DFT results

Task: estimate the PET-OMAD-S (machine-learned potential) result for La3Pt3Bi4 in I-43d (+1% biaxial strain in the (001) plane).
Answer: energy relative to the unstrained cell 1.671 meV/atom and mean in-plane stress, positive in tension 1.004 GPa

Q: What does r2SCAN+rVV10 give for SnGeSeTe in Pm, no. 6 (-3% biaxial strain in the (001) plane)?
A: The energy relative to the unstrained cell is 13.10 meV/atom and the mean in-plane stress, positive in tension is -2.336 GPa.

Q: What does PBEsol give for In6P4AsSb in P3m1, no. 156 (-2% biaxial strain in the (0001) plane)?
A: The energy relative to the unstrained cell is 8.598 meV/atom and the mean in-plane stress, positive in tension is -2.554 GPa.

Q: What does CHGNet 0.3.0 (machine-learned potential) give for Hf2Ti2PdCu in Cmmm, no. 65 (-1.2% biaxial strain in the (001) plane) (remark: doubtful: it relaxed to a cell whose proportions differ from the given one's by over 8%)?
A: The energy relative to the unstrained cell is 0.989 meV/atom and the mean in-plane stress, positive in tension is -0.734 GPa.

Task: estimate the MACE-MPA-0 (machine-learned potential) result for Ti2Cu3 in Cmcm (+4.5% shear strain between [001] and [100]).
Answer: energy relative to the unstrained cell 5.302 meV/atom and shear stress 2.665 GPa

Q: What does MEAM (force field) give for Fe7Pd9 in I4/mmm (+0.5% biaxial strain in the (110) plane) (remark: not the ground state; doubtful: it relaxed to a cell whose proportions differ from the given one's by over 8%)?
A: The energy relative to the unstrained cell is 0.530 meV/atom and the mean in-plane stress, positive in tension is 1.227 GPa.

Q: What does AM05 give for 2H-Ge (+1.5% shear strain between [0001] and [1-100])?
A: The energy relative to the unstrained cell is 0.675 meV/atom and the shear stress is 0.569 GPa.

Task: estimate the MACE-MPA-0 (machine-learned potential) result for EuSrTi2O6 in I-42m (+1.5% biaxial strain in the (001) plane).
Answer: energy relative to the unstrained cell 4.976 meV/atom and mean in-plane stress, positive in tension 4.281 GPa

Task: estimate the r2SCAN+D3(BJ) result for α-CO in P213 (-3.6% uniaxial strain along [001]) (remark: doubtful: the cell may not be fully relaxed).
Answer: energy relative to the unstrained cell 0.772 meV/atom

Q: What does PET-OMat-S (machine-learned potential) give for La2Pt2SiGe3 in Amm2, no. 38 (+1.5% uniaxial strain along [001])?
A: The energy relative to the unstrained cell is 1.100 meV/atom and the uniaxial stress, positive in tension is 1.081 GPa.

Task: estimate the PET-OMAD-S (machine-learned potential) result for VCuAl in P4/nmm, no. 129 (-1.5% biaxial strain in the (100) plane, other dimensions held).
Answer: energy relative to the unstrained cell 5.615 meV/atom and mean in-plane stress, positive in tension -4.731 GPa

Task: estimate the MACE-MPA-0 (machine-learned potential) result for Ge2Bi2Te5 in Cm, no. 8 (+1.6% biaxial strain in the (100) plane).
Answer: energy relative to the unstrained cell 3.425 meV/atom and mean in-plane stress, positive in tension 0.984 GPa

Task: estimate the EAM (force field) result for Pd5Au2Cu in I4/mmm, no. 139 (+0.75% uniaxial strain along [100]).
Answer: energy relative to the unstrained cell 0.298 meV/atom and uniaxial stress, positive in tension 0.850 GPa

Task: estimate the SevenNet-l3i5 (machine-learned potential) result for AgTlO2 in R-3m, no. 166 (+1.2% biaxial strain in the (11-20) plane).
Answer: energy relative to the unstrained cell 2.463 meV/atom and mean in-plane stress, positive in tension 1.924 GPa

Task: estimate the rev-vdW-DF2 result for In5Ga3Se7S in P3m1, no. 156 (+2.4% biaxial strain in the (0001) plane, other dimensions held).
Answer: energy relative to the unstrained cell 8.097 meV/atom and mean in-plane stress, positive in tension 1.925 GPa

Q: What does SevenNet-0 (machine-learned potential) give for CuMnO2 in P-1, no. 2 (-2% uniaxial strain along [100])?
A: The energy relative to the unstrained cell is 2.094 meV/atom and the uniaxial stress, positive in tension is -2.884 GPa.

Task: estimate the GAM result for Hg3TeSe2 in Cmc2_1, no. 36 (-3% uniaxial strain along [001], other dimensions held).
Answer: energy relative to the unstrained cell 6.298 meV/atom and uniaxial stress, positive in tension -1.788 GPa

Task: estimate the r2SCAN+D3(BJ) result for AlGa3Te3Se in Cm (-0.5% biaxial strain in the (001) plane).
Answer: energy relative to the unstrained cell 0.534 meV/atom and mean in-plane stress, positive in tension -0.534 GPa

Task: estimate the vdW-DF2 result for Sr3Mg2Ag2Bi4 in P-3m1, no. 164 (+2.4% biaxial strain in the (0001) plane).
Answer: energy relative to the unstrained cell 9.378 meV/atom and mean in-plane stress, positive in tension 1.769 GPa

Q: What does PET-OMAD-S+D3(BJ) (machine-learned potential) give for GaSc2N3 in Cmcm, no. 63 (-3% biaxial strain in the (100) plane)?
A: The energy relative to the unstrained cell is 17.78 meV/atom and the mean in-plane stress, positive in tension is -7.729 GPa.

Q: What does PET-OMat-S (machine-learned potential) give for trirutile CuTa2O6 (-4.5% uniaxial strain along [110], other dimensions held)?
A: The energy relative to the unstrained cell is 17.18 meV/atom and the uniaxial stress, positive in tension is -12.73 GPa.

Q: What does SevenNet-l3i5 (machine-learned potential) give for FePt3Ni8 in P2/m, no. 10 (+3% biaxial strain in the (100) plane, other dimensions held)?
A: The energy relative to the unstrained cell is 28.92 meV/atom and the mean in-plane stress, positive in tension is 11.78 GPa.

Task: estimate the r2SCAN result for Ca3ScAu4 in P4/mmm, no. 123 (-1.5% biaxial strain in the (001) plane) (remark: doubtful).
Answer: energy relative to the unstrained cell 2.712 meV/atom

Task: estimate the MACE-MPA-0 (machine-learned potential) result for Ga4Al2N3AsP2 in R3, no. 146 (+1.6% biaxial strain in the (0001) plane).
Answer: energy relative to the unstrained cell 3.709 meV/atom and mean in-plane stress, positive in tension 2.338 GPa